Calculated properties

The reaction GeH4(g) + H* → GeH3* + H2(g) (exchange with a surface group; the molecule's Ge atom gives one of its own H atoms to the leaving group, and takes the surface's) at a surface Si atom on H-passivated Si(001)-(2×1) with −1.5% biaxial in-plane strain (2.29 nm² surface cell) was studied in transition-state theory on r²SCAN+rVV10 (remark: not checked against measurements; a lower path may exist), where its log10 of the rate of crossing the barrier in s⁻¹ (from the gas at 1 Torr, per free site, 400 °C) equals -9.5, its log10 of the rate of crossing the barrier in s⁻¹ (from the gas at 1 Torr, per free site, 600 °C) equals -6.1, its log10 of the rate of crossing the barrier in s⁻¹ (from the gas at 1 Torr, per free site, 800 °C) equals -3.9 and its log10 of the rate of crossing the barrier in s⁻¹ (from the gas at 1 Torr, per free site, 1000 °C) equals -2.4.